With DFT (PBEsol), we obtain for ScCu2Si2 in I4/mmm (remark: not checked against measurements) a ρλ along the a axis at constant λ of 18.0 ×10⁻¹⁶ Ω m², a ρλ along the c axis at constant λ of 17.4 ×10⁻¹⁶ Ω m² and a direction-averaged ρ₀λ product (constant mean free path approximation) of 17.8 ×10⁻¹⁶ Ω m².

With RPBE//rev-vdW-DF2, we obtain for the reaction SiHN(C(CH3)(NCH3))(CH3)* → SiN(C(CH3)(NCH3))(CH3)* + H* on Ni(111) (remark: not checked against measurements) a reaction energy for separately adsorbed reactants and products of -0.69 eV.

With r2SCAN+rVV10, we obtain for (1,3-cyclohexadiene)(p-cymene)ruthenium adsorbed on W (110), bare (in-plane cell area 1.13 nm²) (remark: crowded by its periodic images; the adsorbed molecule has a nearly broken bond) a Δμz of the cell on adsorption, with z along the outward normal and positive meaning positive end outward of 1.10 e Å, a work function change upon adsorption of -1.77 eV, a ΔE_ZPE of adsorption of -0.29 eV and an entropy change upon adsorption within the harmonic approximation, T = 250 °C, p = 1 bar of -236 J/(mol K).

Calculations on the etch step CCl4(g) → CCl3 (near the surface, with no covalent bond to it) + Cl (on 1 Al) (CCl4 breaking its C-Cl bond) on uncovered Al(111) surface (1.10 nm² slab cell) with rev-vdW-DF2//r2SCAN+rVV10 (remark: not checked against measurements; the path was followed in a higher electronic state) yield a forward activation barrier starting from the adsorbed reactant of 0.03 eV, a transition-state energy vs. reactants at infinite separation of -0.34 eV, a barrier height for the reverse reaction of 0.62 eV and an overall energy barrier (largest energy rise from any state to any later state) of 0.03 eV.

With HSE06 (relaxed in HSE06), we obtain for F_O in amorphous In-Ga-Zn-O (In:Ga:Zn = 1:3:6) (EF at the CBM, chemical potentials referenced to ½F2 and ½O2) (remark: a learned potential made the glass; not checked against measurements) a std. dev. of formation energy over sites, q = +1 of 0.26 eV.

Calculations on aqueous hydrolysis of the Si–O bond in the Ti silicate model cluster Si(OH)3-OTi(OH)3 with the assistance of H3PO4 (3 extra explicit H2O, [etchant] = 1 M, associative alternative to the lowest pathway found) with PBE0-D3(BJ)/SMD//B3LYP-D4 (remark: this method missed its lab check; the metal has fewer neighbors than in many solids, so may react far more easily than its film; the metal may hold too few waters; forms with a further bridge, which can be much lower, were left out) yield a Gibbs energy of activation at 25 °C taken as the largest increase from the reactants or any preceding minimum of 85.0 kJ mol⁻¹.

Calculations on the Si PKA in Si in #227 (PKA bonded to 4 Si, 144-atom supercell, T = 0 K, recoil about 3° off [111] and 3° from the direction to a bonded neighbor, impact parameter 0.1 Å with the Si atom 2.4 Å ahead, single trajectory at a PKA energy of 13.1 eV) with HSE06 on r2SCAN geometries (remark: not checked against measurements) yield a trajectory maximum of E_pot − E_pot(perfect crystal) of 11.10 eV.

With LAK on r2SCAN geometries, we obtain for an In atom (neighbours O at 2.08, 2.17, 2.23 and 2.24 Å; H at 1.87 Å; nearest metal Zn at 3.32 Å; 1.87 Å from the defect) at an O vacancy holding one H (charge +1; as H on metal; the missing O was bonded to 2 In and 1 Ga; nearest metals In at 2.1 Å, In at 2.4 Å, Zn at 2.6 Å, Ga at 2.7 Å and Zn at 3.1 Å) in amorphous In-Ga-Zn oxide (In:Ga:Zn = 2:1:1) (remark: such values missed their lab check, which had only other elements; a learned potential made the glass) an indium-115 quadrupolar coupling C_Q of 359 MHz and a quadrupole asymmetry parameter η of 0.78.

With harmonic transition-state theory on optB88-vdW//rev-vdW-DF2, we obtain for the reaction MoOCl4* + Zn* → MoOCl3* + ZnCl* on Mo(110) (remark: the same calculation in rev-vdW-DF2 missed its lab check on barriers; only an estimate, as no saddle converged) a log10(kf/s⁻¹) at 200 °C, per site at unit coverages of 11.4, a log10(kf/s⁻¹) at 300 °C, per site at unit coverages of 11.6, a log10(kf/s⁻¹) at 400 °C, per site at unit coverages of 11.7 and a log10 of the site-normalized backward rate constant in s⁻¹ at unit coverages, 300 °C of 7.3.

Calculations on substitutional Co (on Si) at the (011) twin interface in Strukturbericht C54 TiSi2 (0.88 solute atoms per nm², axes named a < b < c) with DFT (PBEsol) (remark: the functionals differ on the solute's moment) yield a Co impurity moment of 0.38 μ_B.

Calculations on an M-phase (P21/c) Hf0.5Zr0.5O2 (110) film with 4 layers of metal ions and vacuum on both sides (Hf and Zr alternating from plane to plane, clean and uncapped) with HSE06 on r2SCAN+rVV10 geometries (remark: not checked against measurements) yield a γ_surf (mean of both faces) of 1.4 J/m^2, an energy above the bulk monoclinic (P21/c) polymorph of 817.8 meV per cation, a bulk energy difference ΔE, parent phase minus monoclinic (P21/c) phase of 0.1 meV per cation and a size of the vacuum-level shift from one face to the other of 0.03 eV.

Calculations on SrAu2 in #74 (relaxed using the r2SCAN functional, a the shortest axis and c the longest) with r2SCAN+SOC yield a ballistic conductance per unit area across the (111) plane of 0.403 ×10¹⁵ S/m².

Calculations on the reaction Hf(NMe2)4 → Hf(NMe2)3* + NMe2* (dissociative adsorption) on bare bixbyite In2O3(111) (in-plane supercell area 1.78 nm²) with HSE06-D3(BJ)//r2SCAN+rVV10 (remark: not checked against measurements; charge probably enters the slab's conduction band, so it's sensitive to the k-mesh and method) yield a reaction energy from separated reactants to product of -3.52 eV and a reaction energy for the lowest-energy site found, from separated reactants to product of -3.75 eV.

Calculations on the gas-phase dissociative electron attachment e⁻ + SiF(NMe2) → Si(NMe2) + F⁻ with CCSD(T)//ωB97X-D3(BJ) (remark: not checked against measurements) yield a thermodynamic threshold (T = 0 K) of 2.98 eV.

With harmonic transition-state theory on rev-vdW-DF2, we obtain for CH3CH_ads → CH3C_ads + H_ads on aluminum-terminated Al3Ta(110) (remark: this method missed its lab check on barriers) a log₁₀ of the forward rate constant kf (s⁻¹) at 200 °C of 5.1, a log₁₀ of the forward rate constant kf (s⁻¹) at 300 °C of 6.5, a log₁₀ of the forward rate constant kf (s⁻¹) at 400 °C of 7.5 and a log10 of the site-normalized backward rate constant in s⁻¹ at unit coverages, 300 °C of 10.6.

With LC-ωPBE-D3(BJ)/SMD//B3LYP-D4, we obtain for HBr-mediated Ga–P bond scission in the GaP model cluster GaCl2(H2O)-PH2 in water (with 3 extra waters treated explicitly, 1 mol L⁻¹ preassembled etchant, metal first coordinates the incoming group) (remark: this method missed its lab check; in ωB97M-V/SMD it lies below a neighboring minimum, so is no barrier from that side; includes the metal's uptake of water; the metal may hold too few waters) a relative Gibbs energy of TS3 (Ga-P scission, 25 °C, separated reactants = 0) of -19.0 kJ mol⁻¹.

With rev-vdW-DF2, we obtain for an adatom of F on free-standing monolayer 2H-MoTe2 (remark: not checked against measurements) an uncharged-defect formation energy (μ from F2 gas) of -1.37 eV.

With rev-vdW-DF2, we obtain for N in place of one Cu atom in the top plane of the Cu(111) surface (N relaxes off the site) a vertical position of N above the clean surface's outermost atoms of -0.11 Å, a distance of N from the ideal lattice position of 1.03 Å, a distance between N and the closest Cu atom of 1.87 Å, a net Bader charge of N of -0.96 e and a Δr_max (host atoms) of 0.34 Å.

Calculations on the dissociation of Mo(NH3)(CO)2* into Mo(NH3)(CO)* and CO* on Mo/N-terminated β-Mo2N(001) with harmonic transition-state theory on r2SCAN+rVV10//rev-vdW-DF2 (remark: the same calculation in rev-vdW-DF2 missed its lab check on barriers; the surface itself rearranges; no saddle, as the path falls straight to the products) yield a log₁₀ of the forward rate constant kf (s⁻¹) at 200 °C of 3.1, a log₁₀ of the forward rate constant kf (s⁻¹) at 300 °C of 4.9 and a log₁₀ of the forward rate constant kf (s⁻¹) at 400 °C of 6.2.

Calculations on an isolated Mg⁰–Xe⁰ atom pair (head-on impact, CM-frame energies, lowest electronic state obtained) with scalar-relativistic r2SCAN (remark: not checked against measurements) yield a r_min(E = 1 eV) of 2.637 Å, a r_min(E = 3 eV) of 2.200 Å, a r_min(E = 10 eV) of 1.784 Å, a r_min(E = 30 eV) of 1.428 Å, a r_min(E = 100 eV) of 1.053 Å and a r_min(E = 300 eV) of 0.789 Å.

Calculations on polar orthorhombic (Pca21) ZrO2 with Ti on 12.5% of the cation sites ((001) film at +2% biaxial strain, one quasi-random Zr28Ti4O64 cell, single domain, axis 1 the long one and 3 along the polarization as counted from fluorite) with DFT (PBEsol) (remark: not checked against measurements) yield a piezoelectric tensor component e33 of -4.00 C/m2, a piezoelectric tensor component e31 of -6.52 C/m2, a piezoelectric tensor component e32 of -4.79 C/m2, a piezoelectric tensor component e15 of -0.54 C/m2 and a piezoelectric tensor component e24 of 0.45 C/m2.

Calculations on an O atom (of a hydroxyl; neighbours Zn at 2.02 Å (which has 5 O), Zn at 2.19 Å (4 O), In at 2.21 Å (5 O); H at 0.978 Å; 0.98 Å from the defect) at interstitial H (charge +1; as a hydroxyl; nearest metals Zn at 2.3 Å, Ga at 2.5 Å, In at 2.7 Å, Zn at 2.8 Å and Ga at 3.0 Å) in amorphous In-Ga-Zn-O (In:Ga:Zn = 1:2:1) (spectral broadening 1 eV, measured ZnO peak used as the energy calibration standard) with r2SCAN with a full core hole (remark: such values missed their lab check; a learned potential made the glass; includes a lasting rearrangement of the glass) yield an onset energy of the oxygen K-edge NEXAFS spectrum at the 0.25 Mb level of 533.68 eV, a centre of gravity of the oxygen K-edge X-ray absorption spectrum over 528–548 eV of 539.46 eV, an energy of the 1st of 2 peaks in the oxygen K-edge X-ray absorption spectrum of 536.9 eV and a position of the 2nd of 2 oxygen K-edge absorption peaks of 546.3 eV.

Calculations on H trapped at a vacancy of Si in ZrSi2 in Cmcm (the lowest of the inequivalent Si sites) with PBEsol on rescaled r2SCAN geometries (remark: not checked against measurements) yield a log₁₀ cv for 50% H trapping at 100 °C (cv in vacancies per host atom) of -14.8, a log₁₀ cv for 50% H trapping at 400 °C (cv in vacancies per host atom) of -8.4 and a log₁₀ cv for 50% H trapping at 800 °C (cv in vacancies per host atom) of -5.4.

Calculations on the reaction SiF3* → SiF2* + F* on Ir(111) with harmonic transition-state theory on RPBE//rev-vdW-DF2 yield a log₁₀ of the forward rate constant kf (s⁻¹) at 200 °C of -4.7, a log₁₀ of the forward rate constant kf (s⁻¹) at 300 °C of -1.6, a log₁₀ of the forward rate constant kf (s⁻¹) at 400 °C of 0.6 and a log10 of the site-normalized backward rate constant in s⁻¹ at unit coverages, 300 °C of 8.7.